Calculated properties

We ran DFT-r2SCAN on substitutional S_Al at the coincidence boundary between NiAl (110) and N-terminated wz-AlN (000-1) (minimum-energy site, areal solute density 1/0.93 nm⁻², commensurate 8:11 surface cells, θ = 12.4°, ε(AlN) = 3.7%, -2.7%) (remark: an idealized interface, with no sites tried inside the AlN) and found that its shortest S-Ni distance from the solute is 2.15 Å, its shortest S-Al distance from the solute is 2.48 Å, its Bader charge of the S solute is -1.04 e and its Voronoi volume of the S solute is 12.0 Å³.